Computed values

Q: What does LAK on r2SCAN geometries give for interstitial H (charge 0; as H on metal; nearest metals Zn at 1.7 Å, Ga at 2.0 Å, Zn at 3.3 Å, Zn at 3.7 Å and In at 3.7 Å) in a-InGaZnO₄ (low density, 4.75 g/cc) (remark: not checked against measurements; a learned potential made the glass; the structure isn't a minimum in HSE06; this form is never the stable one in HSE06)?
A: The second-moment width √M_2 of the full In, Ga and H ESR hyperfine envelope is 14.4 mT, the rms EPR linewidth ΔB_rms (whole pattern, In, Ga and H hyperfine structure, top-contributing nucleus left out) is 11.5 mT and the spin participation ratio (as a fraction of a cell of about 170 atoms) is 0.041.

Q: What does transition-state theory on rev-vdW-DF2//r2SCAN+rVV10 give for the reaction O-H* + MoOCl4 → O-MoOCl3* + HCl at a full inhibitor layer of bis(dimethylamino)dimethylsilane (bound by SiMe2(NMe2)2 + H* → SiC4H12N* + C2H7N; 2.1 per nm²), less one molecule per cell, on a-SiO₂ with a surface OH coverage of 4.1 per nm² (1.45 nm² surface unit cell, gas-phase pressure of 10 Pa) (remark: not checked against measurements; one patch of a glass that a learned potential made; the adsorbed precursor is ionized, so this holds only at about one per cell; the reference layer relaxed to a lower form; the slab has a lower form; with estimated vibrations)?
A: The E_a(from adsorbed state, 400 °C) in the Arrhenius rate law is 0.88 eV and the log10 of the surface reaction rate constant relative to the adsorbed state, k in s⁻¹, T = 400 °C is 6.4.